Computed values

interstitial O near the SiO2/Si(110) interface, 1.7 Å from interface 1 into the Si, q = 0: bonded to 2 Si, q = -2: bonded to 2 Si
functional: DFT (r2SCAN)
remark: one site in one model; its rebonding leaves an atom further out short of a bond; the defect moves or rebonds away from this site; its depth differs with its charge; the same calculation in HSE06 missed its lab check
effective correlation energy U (negative for negative-U behavior), charge state -1: -2.80 eV

clean adatom-reconstructed Si(111)-2×2, reaction Si3H8(g) → Si2H5* + SiH3* (dissociative adsorption; Si2H5 goes to the Si adatom and SiH3 to the Si rest atom) at an adatom and the nearest rest atom (bare Si and bare Si), simulation cell of area 1.54 nm²
functional: r2SCAN+rVV10
length of the new Si-Si bond in the product (shorter of two): 2.34 Å
length of the new Si-Si bond in the product (longer of two): 2.36 Å

decomposition step of surface-bound cyclic C(CH2CH3)(SiH2)CHCHCHCH to cyclic C(CH2CH3)(SiH)CHCHCHCH plus adsorbed H on Co/Si-terminated CoSi2(110)
functional: r2SCAN+rVV10//rev-vdW-DF2
remark: the same calculation in rev-vdW-DF2 missed its lab check; no saddle was found on the path
activation energy along the proposed path, from the adsorbed reactant: 0.09 eV

a-Si3N4 (NH2 areal density = 4.3 nm⁻², NH areal density = 4.3 nm⁻²), etch step (*N)3SiF + HF(g) → (*N)2SiF2 + *NH (HF breaking the Si-N back bond), at the silicon atom that originally has one 1.61 Å Si-F bond and 1.74, 1.74 and 1.75 Å Si-N bonds, losing the 1.75 Å bond, 1.16 nm² per cell
functional: RPBE//r2SCAN+rVV10
remark: not checked against measurements; a proton is already shared or passed in the adsorbed state; one patch of a glass that a learned potential made; one site of one small amorphous model; the surface is metastable, as it has a lower form
reactant adsorption energy (negative if bound): -0.48 eV

activated complex through which Mo(CH2CHCH2)4 and AlH3 exchange ligands in the gas phase to form MoH(CH2CHCH2)3 and AlH2(CH2CHCH2), 2-step reaction in the singlet state, step 1
functional: ωB97X-D3(BJ)
Mo–C separation for the bond that undergoes scission in the reaction: 2.34 Å
Mayer bond order of the Mo–C bond broken in the reaction: 1.14
Al–H separation for the bond that undergoes scission in the reaction: 1.60 Å
Mayer bond order of the Al–H bond broken in the reaction: 0.88
Mo–H distance (bond formed in the reaction): 3.98 Å
Mayer bond index of the Mo-H bond that the reaction creates: 0.00

zinc telluride, zinc-site antimony (SbZn), spin-polarized, total moment 1 μB at charge state +2 and 0 μB at charge state +1
functional: DD-r2SCAN
generalized coordinate change ΔQ, charge states +2/+1: 2.40 amu^½ Å
maximum ionic displacement between the +2 and +1 charge states: 0.08 Å

first intermediate in the aqueous cleavage of the Si-Si bond of Si(OH)3-SiF3 (a cluster model of silicon) by HF, 3 further explicit waters, etchant at 1 mol/L, associative path; at this point: adduct
functional: B3LYP-D4/C-PCM
Si–Si distance to the leaving group: 2.422 Å
internuclear separation R(Si–F) of the new bond: 1.711 Å
angle of the new bond relative to the bond to the leaving group: 177 deg

reaction Ti(N(CH3)2)2Cl2* → Ti(N(CH3)2)Cl2* + N(CH3)2* on Al-terminated γ-TiAl(110) precovered with 17.5 Al per nm², A = 1.37 nm²
functional: harmonic transition-state theory on r2SCAN+rVV10//rev-vdW-DF2
remark: the same calculation in rev-vdW-DF2 missed its lab check on clean surfaces' barriers; the energy of spin polarization is rev-vdW-DF2's; the slab's lower magnetic state isn't used; may be too fast, as any rise to the separated fragments isn't counted
log10 k_fwd (s⁻¹) at 200 °C: 8.8
log10 k_fwd (s⁻¹) at 300 °C: 9.7
log10 k_fwd (s⁻¹) at 400 °C: 10.3
log10 of the fraction of gas-phase collisions with the surface that lead to reaction at 300 °C: 0.0

unsupported (001) nanosheet comprising 8 cationic layers of orthorhombic Pca21-ZrO2, P ∥ c, 1×2 cell, 1 O²⁻ moved (P− face → P+ face) per 53 Å²
functional: r2SCAN+rVV10
remark: not checked against measurements; the k-mesh can miss a band edge
electron affinity from the bulk CBM at the positive polar surface: 3.03 eV

non-polar orthorhombic (Pbcn) HfO2 with N on 1.56% of the anion sites and F on 1.56% of the anion sites, stress-free, Hf32O62NF cell
functional: DFT (PBEsol)
remark: not checked against measurements
energy above the polar orthorhombic phase (Pca2_1): 71.9 meV per formula unit

FeSi-type RuSi (P213), interstitial Au, with the pure elements as reservoirs
functional: r2SCAN with HSE06 band edges
remark: an unsure finite-size correction; a lower state may be missing; not checked against measurements
defect formation energy E^f for a mid-gap Fermi level: 6.78 eV
most stable charge state with the Fermi level at midgap: 1 e

gallium arsenide, nitrogen–vacancy defect pair (NAs–VAs), spin-polarized, total moment 0 μB at charge state +3 and 1 μB at charge state +2
functional: DD-r2SCAN
remark: one charge is never the lowest (negative U); such values missed their lab check
full width at half maximum of the emission band at 0 K for electron capture at charge +3: 0.12 eV